Calculated properties

At the r2SCAN level, an O atom (bonded to 2 In and 1 Zn; 2.74 Å from the defect) at an O vacancy holding one H (charge +1; as H on metal; the missing O was bonded to 2 In and 1 Zn; nearest metals In at 1.7 Å, In at 2.4 Å, Ga at 3.1 Å, Zn at 3.3 Å and In at 3.6 Å) in low-density a-InGaZnO4 (ρ = 4.75 g/cm³) (remark: such values missed their lab check; a learned potential made the glass) shows a nuclear quadrupole coupling constant C_Q of ¹⁷O of 5.13 MHz and a η (EFG) of 0.35.